At the PBEsol level, SrFe2HfO6 [R32] shows a ΔE<sub>f</sub> of -2.20 eV atom⁻¹. According to PET-OMat-S (machine-learned potential), Nb3Mo3PtAl [Pmm2] has a polycrystalline shear modulus in the Voigt-Reuss-Hill approximation of 76.93 GPa, an E<sub>Hill</sub> of 203.7 GPa, a VRH Poisson's ratio of 0.324, a longitudinal sound velocity v<sub>l</sub> (polycrystalline) of 5.466 km/s, a transverse elastic wave velocity in the polycrystal of 2.790 km/s and a θ<sub>D</sub> from the mean sound velocity of 365.1 K. At the PBE+D3(BJ) level, SbInSeTe2 [R3m] shows a ΔE<sub>f</sub> of -0.25 eV atom⁻¹. According to r2SCAN, ScIn<sub>2</sub>YN<sub>4</sub> [P3m1] (+1.5% isotropic strain within the (11-20) plane) has an atomic volume of 16.1 Å^3/atom. At the PET-OMat-S (machine-learned potential) level, SrMnSbF [P4/nmm] ([001] axis strained uniaxially by +1.5%) (remark: doubtful: it relaxed to a cell whose proportions differ from the given one's by over 8%) shows an E<sub>strain</sub> of 0.606 meV atom⁻¹ and a uniaxial stress (+ tensile, − compressive) of 0.216 GPa. According to PET-MAD-S 1.6+D3(BJ) (machine-learned potential), Cd<sub>7</sub>S<sub>5</sub>Se<sub>2</sub> [I-4m2] has a ΔE<sub>f</sub> of -0.82 eV atom⁻¹. According to PW91, LuRhCo [Imma] (+3% biaxial strain in the (001) plane) has a density of states N(E) averaged over approximately E<sub>F</sub> ± 0.2 eV of 1.127 states/eV per atom, a spin polarisation of the electronic states near the Fermi level of -26.85 % and a largest single-site spin moment (m<sub>max</sub>) of 1.195 μB. At the PET-MAD-S 1.6 (machine-learned potential) level, InGa<sub>2</sub>AsSb<sub>2</sub> [I-4m2] shows a polycrystalline shear modulus in the Voigt-Reuss-Hill approximation of 27.71 GPa, an E<sub>Hill</sub> of 70.15 GPa, an elastic tensor component C<sub>11</sub> of 91.54 GPa, an elastic tensor component C<sub>12</sub> of 20.45 GPa, an elastic tensor component C<sub>13</sub> of 37.23 GPa and an elastic tensor component C<sub>33</sub> of 76.26 GPa.